Crystal & Space group & Theory & Volume [Å³/atom] \\
\hline
SbO2F & P21/c & r2SCAN meta-GGA & 13 \\